Crystal & Case & Functional & Remark & Result \\
\hline
SiCl$_2$OCH$_3$* → CH$_3$O* + SiCl$_2$* on Si-terminated NbSi$_2$(10$\bar{1}$2) & - & harmonic transition-state theory on optB88-vdW//rev-vdW-DF2 & the same calculation in rev-vdW-DF2 missed its lab check on barriers & base-10 logarithm of the forward reaction rate constant in s⁻¹ at 200 °C 8.2; base-10 logarithm of the forward reaction rate constant in s⁻¹ at 300 °C 9.0; base-10 logarithm of the forward reaction rate constant in s⁻¹ at 400 °C 9.7; log10 of the reverse reaction rate per site in s⁻¹ at unit coverages and 300 °C 9.8 \\
otherwise clean Si(001)-2×1 & reaction BCl* → B* + Cl* (decomposition of an adsorbed fragment; the group's Cl moves to a surface Si atom that is two bonds from its site) bridging the two atoms of one dimer (Si and Si), 2.36 nm² cell & rev-vdW-DF2//r²SCAN+rVV10 & r2SCAN+rVV10 missed its lab check on barriers & activation energy 1.07 eV; backward reaction barrier 0.55 eV \\
GaN (10$\bar{1}$0) (clean, 1 In in nearest like top-layer site not bonded to reaction site) & reaction NH3(g) → NH2* + H* (dissociative adsorption; NH2 goes to the Ga atom and H to the N atom) at two bonded surface atoms (bare Ga and bare N), 1.32 nm² surface cell & HSE06-D3(BJ)//r²SCAN+rVV10 & r2SCAN+rVV10 missed its lab check on barriers & E$_{TS}$ relative to separated reactants -0.75 eV; backward reaction barrier 1.84 eV \\
initially bare Al(100), after adsorbing 3.1 Cl per nm² & 1.27 nm² cell & r²SCAN+rVV10 & a rebuilt layer, which a real surface needn't reach; from a provisional projection & average Cl–Al ICOHP of added Cl bonded to 2 Al -4.36 eV; ICOBI-derived mean bond order of Cl–Al bonds formed by added Cl having 2 Al in the first coordination shell 0.54 \\
underdense amorphous InGaZnO$_4$ of density 4.75 g/cm³ & In atom (bonded to 4 O; to 5 O without the defect; 2.59 Å from the defect) at an O vacancy holding two H (charge +2; as one H on metal and a hydroxyl; the missing O was bonded to 2 In, 1 Ga and 1 Zn; nearest metals Zn at 2.0 Å, Ga at 2.1 Å, In at 2.6 Å, In at 2.7 Å and Ga at 3.3 Å) & r2SCAN & not checked against measurements; a learned potential made the glass; without the cell's charged background, about 0.2 eV higher per unit of positive charge; with the core hole its sign may differ & In 1s binding energy shift in the initial-state approximation, relative to the In mean in the pristine film 0.83 eV; defect-induced initial-state shift in the In 1s binding energy of the same atom 0.84 eV \\
(100) surface of HfF$_4$ & reaction Hf(CF3COO)* + 3 F* → Hf vacancy + HfF3(CF3COO)(g) at a top Hf atom (originally bonded to 6 F), 1.52 nm² surface cell & ωB97M-V//r²SCAN+rVV10 & not checked against measurements & etch product desorption energy 4.10 eV \\
MFM capacitor at V = 0 (film: Pca21 HfO$_2$ (001), both electrodes: Pd (111)) & 8 cation planes thick, fcc Pd strained to fit the film, abrupt single-domain model, polarization counted from cubic fluorite, at the interface that the polarization points away from & r²SCAN+rVV10 & not checked against measurements; the electrode is strained by up to 5.3%; an electrode reconstructed & areal number density of film O to electrode Pd contacts 15.3 per nm²; closest O(film)···Pd(electrode) contact 2.13 Å; mean contact distance between the film's oxygen and the electrode's palladium atoms 2.16 Å; areal number density of film Hf to electrode Pd contacts 19.1 per nm²; closest Hf(film)···Pd(electrode) contact 2.95 Å; mean contact distance between the film's hafnium and the electrode's palladium atoms 3.31 Å \\
a-InZnO (In:Zn = 1:1) & H atom (neighbours Zn at 1.66 Å (which has 3 O), In at 1.88 Å (5 O); nearest O at 2.62 and 2.81 Å) at interstitial H (charge -1; as H on metal; nearest metals Zn at 1.7 Å, In at 1.9 Å, Zn at 2.5 Å, Zn at 3.2 Å and In at 3.3 Å) & HSE06 on r²SCAN geometries & such values missed their lab check, which had only other elements; a learned potential made the glass; usually not the lowest form at this charge & ²H quadrupolar coupling constant (C_Q) 0.068 MHz; EFG asymmetry parameter η 0.22 \\